Simulation summary

PBEsol + non-self-consistent spin-orbit coupling on rescaled r²SCAN geometries predicts that a freestanding (111) thin film (t = 5 nm) of cubic gold (space group No. 225) (number of atomic layers: 21, T: 300 K, transport axis: [10-1]) (remark: not checked against measurements) has a ballistic conductance per unit width for a Fermi level shift of -0.2 eV of 56.6 G₀/nm, a ballistic conductance per unit width for a Fermi level shift of -0.1 eV of 57.2 G₀/nm, a ballistic conductance per unit width for a Fermi level shift of +0.1 eV of 58.3 G₀/nm and a ballistic conductance per unit width for a Fermi level shift of +0.2 eV of 58.6 G₀/nm.

r²SCAN predicts that a free-standing 1.14 nm thick (110) film of WSi2 (space group I4/mmm) (5 atomic layers, with 5.6 N atoms/nm² adsorbed in an ordered layer on the top face, 300 K, current along [1-10]) (remark: not checked against measurements) has a ballistic conductance per unit width for a Fermi level shift of -0.2 eV of 5.67 G₀/nm, a ballistic conductance per unit width for a Fermi level shift of -0.1 eV of 5.62 G₀/nm, a ballistic conductance per unit width for a Fermi level shift of +0.1 eV of 6.10 G₀/nm and a ballistic conductance per unit width for a Fermi level shift of +0.2 eV of 5.19 G₀/nm.

PBEsol + non-self-consistent spin-orbit coupling on rescaled r²SCAN geometries gives a freestanding (100) thin film (t = 0.69 nm) of tetragonal niobium arsenide (space group No. 109) (thickness: 4 atomic layers, top-side adsorbate: ordered O at 2.4 atoms/nm², temperature: 300 K, transport direction: [010]) (remark: not checked against measurements; a slightly lower magnetic state may exist) a conductance per unit width in the ballistic limit of 2.79 G₀/nm, a ballistic conductance per unit cross-sectional area of 0.314 ×10¹⁵ S/m², a ballistic conductance per unit area relative to bulk of 6.76 and an electrical conductivity normalized to the bulk value for the same constant relaxation time of 3.02.

PBEsol + non-self-consistent spin-orbit coupling on rescaled r²SCAN geometries gives a freestanding (001) thin film (t = 0.59 nm) of tetragonal tantalum arsenide (space group No. 109) (4-atomic-layer asymmetric slab, ordered N adsorption on the Ta-terminated top side at 8.4 × 10¹⁴ atoms/cm², 300 K, conduction along the low-conductance in-plane <100> axis) (remark: not checked against measurements) a ballistic conductance per unit width for a Fermi level shift of -0.2 eV of 4.43 G₀/nm, a ballistic conductance per unit width for a Fermi level shift of -0.1 eV of 4.78 G₀/nm, a ballistic conductance per unit width for a Fermi level shift of +0.1 eV of 3.51 G₀/nm and a ballistic conductance per unit width for a Fermi level shift of +0.2 eV of 2.69 G₀/nm.